Simulation summary

Task: estimate the PET-MAD-S 1.6+D3(BJ) (machine-learned potential) result for FrRbAg2Te2 [P-3m1].
Answer: lowest optical phonon at the zone centre (negative if imaginary) 34.11 cm⁻¹